Computed values

hydroxylated (101) face of α-cristobalite SiO2 with 4.9 OH nm⁻² present as single silanols, band of the Si-O stretch of OH bonded to Si (mixed with the motion of the slab's own bonds; the lower in wavenumber of 2 such; 3 modes per cell) at the reacting site after the step O-SiMe3* + MoO2Cl2 → O-MoO2Cl* + SiMe3Cl (earlier: SiMe3(NMe2) binds at O-H and loses NMe2 as HNMe2), in-plane cell area of 1.6 nm²; r2SCAN+rVV10 (remark: such values missed their lab check in r2SCAN+rVV10; the product may have lower forms); harmonic wavenumber of the band's lowest mode 900 cm-1; harmonic wavenumber of the band's highest mode 939 cm-1; harmonic wavenumber (as seen by a field normal to the surface) 920 cm-1; harmonic wavenumber (as seen by a field parallel to the surface) 927 cm-1
aminated monoclinic HfO2(001) bearing 3.8 μ-NH2 and 3.8 μ-OH per nm², band of the umbrella of CH3 bonded to Si (3 modes per cell) at the reacting site after the step N-H* + SiMe3(NMe2) → N-SiMe3* + HNMe2, in-plane cell area of 1.1 nm²; r2SCAN+rVV10 (remark: such values missed their lab check in r2SCAN+rVV10; the product may have lower forms); harmonic wavenumber of the band's lowest mode 1251 cm-1; harmonic wavenumber of the band's highest mode 1261 cm-1
(2×2)-O/Ru(0001), 0.25 ML in hcp hollow sites, band of the skeletal bend at CH bonded to two C and Ru (mixed with the antisymmetric Ru-C stretch of CH bonded to two C and Ru; 3 modes per cell) at the reacting site after the step RuCp2 → C10H9Ru* + H* (RuCp2 dissociates at a C-H bond of a ring), in-plane cell area of 1.0 nm²; r2SCAN+rVV10 (remark: such values missed their lab check in r2SCAN+rVV10; the product may have lower forms); harmonic wavenumber of the band's lowest mode 587 cm-1; harmonic wavenumber of the band's highest mode 605 cm-1
2×1-reconstructed (100) face of silicon with one hydrogen atom chemisorbed on every dimer atom, band of the rock of CH3 bonded to O (mixed with the O-C stretch of CH3 bonded to O; 2 modes per cell) at the reacting site after the step Si-H* + Hf(MeCp)2Me(OMe) → Si-Hf(MeCp)2(OMe)* + CH4, in-plane cell area of 1.2 nm²; r2SCAN+rVV10 (remark: the product may have lower forms); harmonic wavenumber of the band's lowest mode 1170 cm-1; harmonic wavenumber of the band's highest mode 1180 cm-1
β-Si3N4(10-10) (NH2: 4.5 nm⁻², NH: 4.5 nm⁻²), band of the antisymmetric deformation of CH3 bonded to N (12 modes per cell) at the reacting site after the step N-H* + Hf(NMe2)4 → N-Hf(NMe2)3* + HNMe2, in-plane cell area of 1.3 nm²; r2SCAN+rVV10 (remark: such values missed their lab check in r2SCAN+rVV10; the product may have lower forms); harmonic wavenumber of the band's lowest mode 1453 cm-1; harmonic wavenumber of the band's highest mode 1505 cm-1
uncovered (111) face of iridium, band of the antisymmetric C-H stretch of CH3 bonded to C (4 modes per cell) at the reacting site after the step ZnEt2 → ZnEt* + Et*, in-plane cell area of 1.0 nm²; r2SCAN+rVV10 (remark: such values missed their lab check in r2SCAN+rVV10; noisy force constants; the product may have lower forms); harmonic wavenumber of the band's lowest mode 3006 cm-1; harmonic wavenumber of the band's highest mode 3054 cm-1
uncovered (111) face of aluminum, band of the symmetric C-H stretch of CH3 bonded to C (2 modes per cell) at the reacting site after the step Ru(dmbd)(CO)3 → Ru(dmbd)(CO)2* + CO* (dmbd = 2,3-dimethylbutadiene), in-plane cell area of 1.1 nm²; r2SCAN+rVV10 (remark: such values missed their lab check in r2SCAN+rVV10; the product may have lower forms); harmonic wavenumber of the band's lowest mode 2994 cm-1; harmonic wavenumber of the band's highest mode 3010 cm-1
hydroxyl-terminated α-Al2O3(0001) (15.3 μ-OH/nm²), band of the antisymmetric Al-O stretch of O bonded to two Al and Hf (mixed with the skeletal bend at Hf bonded to Cl and three O; 3 modes per cell) at the reacting site after the step O-H* + (O)2HfCl2* → (O)3HfCl* + HCl (earlier: HfCl4 binds at O-H and loses Cl as HCl, then the grafted group loses Cl as HCl to another O-H), in-plane cell area of 1.4 nm²; r2SCAN+rVV10 (remark: such values missed their lab check in r2SCAN+rVV10; the product may have lower forms; less sure, as it couples to atoms that were held); harmonic wavenumber of the band's lowest mode 618 cm-1; harmonic wavenumber of the band's highest mode 669 cm-1